DFT results

Formula	Space group	System	Theory	Remark	Result
a-InGaZnO (In:Ga:Zn = 2:3:1)	-	In atom (bonded to 5 O at 2.05 to 2.42 Å), defect-free, quenched sample 4	r²SCAN with semicore states	such values missed their lab check, which had only other elements; a learned potential made the glass	¹¹⁵In nuclear quadrupole coupling constant (C_Q) 355 MHz
amorphous In-Ga oxide (In:Ga = 2:1)	-	In atom (with a share of the trapped electrons; neighbours O at 2.24, 2.24, 2.27, 2.35 and 2.36 Å; nearest metal In at 2.97 Å; 2.15 Å from the defect) at an O vacancy (charge 0; the missing O was bonded to 4 In; nearest metals In at 1.6 Å, In at 2.2 Å, In at 2.2 Å, In at 2.6 Å and In at 3.6 Å)	r²SCAN	a learned potential made the glass	excess s-electron population in the atomic sphere over that of the same atom in the absence of the defect 0.09
β-Si3N4(0001) with 6.0 NH2 and 6.0 NH per nm²	-	band of the free N-H stretch of hydrogen-bonded NH2 bonded to Hf and Si (one mode per cell) at the reacting site after the step N-H* + HfBr4 → N-HfBr3* + HBr, 1.5 nm² cell	rev-vdW-DF2	such values missed their lab check in r2SCAN+rVV10; the product may have lower forms	harmonic vibrational frequency 3323 1/cm
the product complex of the gas-phase ligand exchange Mo(CH2CHCH2)Cp(CO)2 + SiH2Cl2 → MoHCp(CO)2 + SiHCl2CH2CHCH2	-	singlet	ωB97X-D3(BJ)	-	Mo–C distance (bond broken in the reaction) 3.80 Å; Mayer bond order for the molybdenum–carbon bond that undergoes cleavage in the reaction 0.00; Si–H distance (bond broken in the reaction) 1.82 Å; Mayer bond order for the silicon–hydrogen bond that undergoes cleavage in the reaction 0.30; r(Mo–H) for the bond made in the reaction 1.72 Å; MBO(Mo–H) for the bond formed during the reaction 0.54
clean, distorted cubic TaN(100) surface	-	F atom (bonded to Ta of the surface) of reacted CF3 (split into CF2 (on Ta) and F (on Ta)), coverage 0.65 per nm²	r²SCAN+rVV10	the thin slab distorts; the surface is metastable, as it has a lower form; other products may be lower	d(F–Ta_surf) 1.91 Å; Δz above the uppermost heavy atom of the adsorbate-free surface 1.4 Å
diffusion of the interstitial F along the coincidence interface of C54 TiSi2(001) with Si-terminated 3C-SiC(111)	-	matched at 3:7 surface cells, rotated by 10.7°, SiC strained by 1.6% and 1%, with a the shortest axis and c the longest	r²SCAN	this method missed its lab check; an idealized interface; some host atoms leave their sites in the lowest form	defect segregation energy, E_seg, from the TiSi2 bulk to the boundary (negative for attraction) -2.20 eV
the reaction MoCp2Cl2* + H* → MoCpCl2* + CpH* on Mo(110) precovered with 11.4 H per nm²	-	1.75 nm² cell	harmonic transition-state theory on r²SCAN+rVV10//rev-vdW-DF2	the same calculation in rev-vdW-DF2 missed its lab check on clean surfaces' barriers; an adsorbed state may be short-lived; only an estimate, as no saddle converged; may be too fast, as any rise to the separated fragments isn't counted	lg(kf/s⁻¹) at 200 °C, site-normalised, unit coverages 4.7; lg(kf/s⁻¹) at 300 °C, site-normalised, unit coverages 6.4; lg(kf/s⁻¹) at 400 °C, site-normalised, unit coverages 7.6
Al2Se3 bilayer of the α-In2Se3 type, fourfold faces on the outside, going from AbBcA BaCcB to AbBcA CbAaC stacking by sliding	-	sites lettered from the bottom, anions in capitals	optB86b-vdW	not checked against measurements; sensitive to the choice of valence shells	shear domain-wall energy per unit length in the FK model 0.740 eV/nm; tensile-type domain boundary energy (Frenkel-Kontorova) 1.257 eV/nm; tensile DW width (FK model) 7.67 nm
HCOOH* → HCOO* + H* on Ru(10-15) with 2.2 trimethylenemethane units per nm² preadsorbed	-	1.35 nm² cell, tmm: trimethylenemethane	r²SCAN+rVV10//rev-vdW-DF2	the same calculation in rev-vdW-DF2 missed its lab check on clean surfaces' barriers; the layer has a lower arrangement that the search missed; the barrier may be too high, as the path starts above the reactants' lowest state; counts from the reactant's rearranged layer; the top may be too high, as its layer is in a higher form than the reactant's; the search may have missed a lower arrangement of the layer	transition-state energy relative to that on the clean surface, both referenced to the gas phase 0.29 eV
F⁻/NH4⁺-driven aqueous cleavage of the Si-N bond in the SiO_xN_y model cluster Si(OSiH3)(NH2)2-NHSiH3	-	3 further explicit waters, etchant at 1 mol/L, its parts already together, associative path	LC-ωPBE-D3(BJ)/SMD//B3LYP-D4	this method missed its lab check	relative Gibbs energy of the pre-reactive complex (25 °C, separated reactants as zero) 20.3 kJ mol⁻¹; free energy of the Si–F bond-forming transition state TS1 relative to the isolated reactants at 25 °C 45.7 kJ mol⁻¹; ΔG of the first intermediate (adduct) vs. separated reactants at 25 °C 28.3 kJ mol⁻¹; Gibbs energy ΔG of transition state 2 (transfer of hydrogen) relative to the infinitely separated reactants at 25 °C 43.3 kJ mol⁻¹; free energy of intermediate 2 (an adduct) with respect to the isolated reactants at 25 °C 24.2 kJ mol⁻¹; Gibbs free energy of TS3 (Si-N bond cleavage) relative to the separated reactants at 25 °C 36.2 kJ mol⁻¹
restructured form of adsorbate-free C54-TiSi2(001) after adsorbing 23.0 O per nm²	-	1.57 nm² cell	r²SCAN+rVV10	a rebuilt layer, which a real surface needn't reach; from a provisional projection	average ICOHP of the intact Si–Ti back bonds before surface modification (lifted surface Si bonded to 4 added O) -1.65 eV; mean post-modification ICOHP of the unbroken back bonds to titanium for a lifted surface silicon atom bonded to 4 of the added oxygen atoms -0.47 eV
CH2CHCH* → CHCHCH* + H* on Ir(100)	-	-	RPBE//rev-vdW-DF2	-	transition-state energy relative to the adsorbed reactant 0.10 eV
amorphous gallium-zinc oxide (5:1 Ga:Zn)	-	O atom (bonded to 2 Ga and 1 Zn; 3.14 Å from the defect) at an O vacancy (charge +2; the missing O was bonded to 3 Ga; nearest metals Ga at 1.5 Å, Ga at 2.0 Å, Ga at 2.8 Å, Ga at 3.0 Å and Ga at 3.4 Å)	LAK on r²SCAN geometries	such values missed their lab check; a learned potential made the glass	NQCC C_Q for ¹⁷O 3.94 MHz
InGaZnO4 (amorphous, surface OH: 6.9 nm⁻²)	-	band of the O-H stretch of weakly hydrogen-bonded OH bonded to Ga (one mode per cell) at the reacting site before the step O-H* + SiH3(NiPr2) → O-SiH3* + HNiPr2, 1.2 nm² cell	r²SCAN+rVV10	not checked against measurements; one small patch, and a learned potential made the glass	infrared band strength per cell for out-of-plane polarisation 0.8 km/mol
cubic In1 P1	F-43m, cubic	Li interstitial at the P-core 30° Shockley partial dislocation, Burgers vector 1/6⟨112⟩, line along ⟨110⟩, glide plane (111), core structure: glide set, with its core atoms paired along the line, one defect per 16.7 Å of line	r²SCAN	this method missed its lab check in Si; only the best place tried, as it's hardly bound or is repelled; includes the potential of a charged line, which depends on the cell	dislocation binding energy of the defect with charge +1, positive if attractive -0.04 eV
reaction Hf(CH3O)(MeCp)* → Hf(MeCp)* + CH3O* on Hf/N-terminated HfN(100)	-	-	RPBE//rev-vdW-DF2	this method puts whole depositions too far uphill	ΔrE for separately adsorbed species 0.42 eV
TiN	Fm-3m	cleavage through a sheet of Al on Ti sites in the (100) plane, 2.79 Al per nm² or 1 per 4 primitive cells of the plane, neutral cell, cut between atomic planes 2.12 Å apart, with Ti and N outermost on both sides	RPBE on rescaled r²SCAN geometries	not checked against measurements	relaxed ΔW_sep per Al atom (bulk-to-surface E_seg, negative if embrittling) 0.22 eV; relative change in relaxed cleavage energy compared with the pristine crystal 4.7 %; relaxed cleavage energy (sum over both faces) 2.14 J m⁻²
interstitial Y in amorphous W50Si20N30	-	relaxed from the largest voids, mean over sites	RPBE on r²SCAN geometries	not checked against measurements; a learned potential made the glass; an estimate, as the glass settled further at some sites	solution energy with bulk yttrium as the reference state -1.05 eV
a-InGaZnO (In:Ga:Zn = 3:2:1)	-	O atom (bonded to 2 Ga and 1 Zn; 3.03 Å from the defect) at interstitial H (charge -1; as H on metal; nearest metals Zn at 1.8 Å, In at 1.9 Å, Ga at 2.6 Å, Ga at 3.0 Å and In at 3.0 Å)	r²SCAN	not checked against measurements; a learned potential made the glass; usually not the lowest form at this charge; without the cell's charged background, about 0.2 eV higher per unit of positive charge; with the core hole its sign may differ	O 1s binding energy shift without final-state effects, relative to the O average in the defect-free film 0.15 eV; defect-induced initial-state shift in the O 1s binding energy of the same atom 0.02 eV
reaction NiCp(NO)* → Ni(cyclo[CCHCHCHCH])(NO)* + H* on Si-terminated NiSi2(111) precovered with 7.8 Cl per nm²	-	1.15 nm² cell	harmonic transition-state theory on RPBE//rev-vdW-DF2	the surface itself rearranges; the layer rearranges into a higher form than its reference, and a lower one may exist; any barrier to entering the layer is left out; may be too fast, as any rise to the separated fragments isn't counted	base-10 logarithm of the reaction probability per incident gas molecule at 300 °C, if not blocked by the layer -37.1
Ge(001)-(2×1), bare except at the reaction site	-	reaction AsHC(CH3)3* → AsH* + H* + CH2C(CH3)2(g) (β-hydride elimination; the group's β H atom goes to a surface Ge atom that is two bonds from its site) at the two atoms of one dimer (Ge-AsHC(CH3)3 and Ge-H), 2.56 nm² cell	r²SCAN+rVV10	-	d(H–Ge) at the TS (bond formed) 1.60 Å; d(C–H) at the TS (bond cleaved) 1.94 Å; TS bond length of the shorter of the two As–C bonds that are cleaved 2.22 Å; TS bond length of the longer of the two As–C bonds that are cleaved 3.03 Å; lower bound on the magnitude of the imaginary frequency at the transition state 406 1/cm
amorphous gallium-zinc oxide (1:5 Ga:Zn)	-	O atom (bonded to 1 Ga and 2 Zn; 2.78 Å from the defect) at an O vacancy holding two H (charge 0; as two H on metals; the missing O was bonded to 4 Zn; nearest metals Zn at 2.0 Å, Zn at 2.1 Å, Zn at 2.4 Å, Zn at 2.8 Å and Zn at 2.9 Å)	r²SCAN	such values missed their lab check; a learned potential made the glass; includes a lasting rearrangement of the glass; the sign means little, as η is near 1	NQCC C_Q for ¹⁷O -5.00 MHz; quadrupolar asymmetry 0.92
short-circuited Ir(001)/PbTiO3(001)/Ir(001) capacitor with a tetragonal P4mm film	-	16 cation planes thick, ending in TiO2 below and PbO above, fcc Ir strained to fit the film, abrupt single-domain model, polarized away from the top interface, planes counted from the interface that the polarization points away from	r²SCAN+rVV10	not checked against measurements	DOS at the Fermi level in cation layer 7 7.9e-05 per eV per cation; DOS at the Fermi level in cation layer 8 0.00060 per eV per cation; DOS at the Fermi level in cation layer 9 0.00052 per eV per cation; DOS at the Fermi level in cation layer 10 0.047 per eV per cation; DOS at the Fermi level in cation layer 11 0.0026 per eV per cation; DOS at the Fermi level in cation layer 12 0.31 per eV per cation
Co/Ir(2 ML)/Rh(111) (single adatom, pseudomorphic film)	-	-	r²SCAN+rVV10	this method missed its lab check on metal adatoms; the program warned about an electronic state; the slab's magnetism may be an artefact; the added element's arrangement is assumed	adatom binding energy relative to the free atom (negative = bound) -4.143 eV
the first transition state in the aqueous oxidation of the Si-Ge bond of SiH(GeH3)(OH)-GeH3 (a cluster model of SiGe) by H2O2 with NH3	-	3 further explicit waters, etchant at 1 mol/L, its parts already together, multistep oxidation; at this point: Si-O forms and H transfer	B3LYP-D4/C-PCM	-	Si(central)–Ge(leaving) bond length 2.394 Å; magnitude of the imaginary wavenumber 760 1/cm; incipient Si–O bond length 2.624 Å; forming bond–leaving group bond angle 79 deg
molecular O2 interstitial defect in amorphous InGaO (In/Ga = 3/1)	-	mean over sites beside voids	r²SCAN	a learned potential made the glass; not checked against measurements, and a related check on crystals missed	effective two-electron correlation energy (U_eff) 0.21 eV
wurtzite GaN with 16.7% Ca and 16.7% Si on the cation sublattice	-	(0001) film at 0% biaxial strain, one quasi-random Ga32Ca8Si8N48 cell	r²SCAN	the same calculation in r2SCAN+rVV10 missed its lab check	high-frequency relative permittivity ε∞ perpendicular to c 5.32; out-of-plane optical dielectric constant (parallel to c) 5.41
CH3CO_ads → CH3C_ads + O_ads on aluminum-terminated NiAl(100)	-	-	RPBE//rev-vdW-DF2	-	transition-state energy relative to the adsorbed reactant 0.35 eV
indium substituting for hafnium near the interface of amorphous HfO2 on amorphous In2O3	-	5.4 Å into the amorphous HfO2 from interface 1, at a site bonded to 7 O	HSE	one site in one model; a metastable level; includes a wider rearrangement of the stack; involves a charge at which the stack's own anions bond to each other; this method missed its lab check	(+1/0) charge transition level above the VBM of amorphous In2O3 1.51 eV; thermodynamic transition level (+1/0), energy below the conduction band minimum of amorphous In2O3 0.53 eV; (+1/0) charge transition level above the VBM of amorphous HfO2 1.77 eV; thermodynamic transition level (+1/0), energy below the conduction band minimum of amorphous HfO2 3.78 eV
α-cristobalite SiO2(101) surface with 4.9 single silanol groups per nm²	-	band of the O-H stretch of weakly hydrogen-bonded OH bonded to Si (the lower in wavenumber of 2 such; 3 modes per cell) at the reacting site before the step O-SiMe3* + WF6 → O-WF5* + SiMe3F (earlier: SiMe3(NMe2) binds at O-H and loses NMe2 as HNMe2), 1.6 nm² cell	r²SCAN+rVV10	-	average length of the stretching bonds 0.968 Å; bond-parallel Cartesian force constant k∥ between the two bonded atoms 47.0 eV/Å²; H-bond length d(H···O) 2.31 Å
polar Pca2₁ phase of Hf0.25Zr0.75O2 with 6.25 cat.% Y and compensating vacancies on 1.56% of O sites	-	stress-free, one quasi-random Zr23Hf7Y2O63 cell, uniform polarization reversal with oxygen crossing the cation planes, through Pbcm	r²SCAN+rVV10	not checked against measurements	polarisation switching barrier 139.0 meV per formula unit; energy difference between the reversed and initial states at fixed dopant positions 2.9 meV per formula unit; Ps along c (ΔP/2) 66.2 μC cm⁻²
bare a-HfO2	-	recoil ejection of O from the surface, kick along the outward normal to the O atom, which has 4 O-Hf bonds to the surface and lies 2.20 Å below the highest atom, 1.19 nm² cell at 0 K, one trajectory after a recoil of 11.48 eV	r²SCAN molecular dynamics	a learned potential made the glass	outward normal displacement of O at t = 4.64 fs 0.54 Å; outward normal displacement of O at t = 9.56 fs 1.07 Å; outward normal displacement of O at t = 14.14 fs 1.52 Å; outward normal displacement of O at t = 20.7 fs 2.05 Å; outward normal displacement of O at t = 28.84 fs 2.58 Å; outward normal displacement of O at t = 36.77 fs 3.02 Å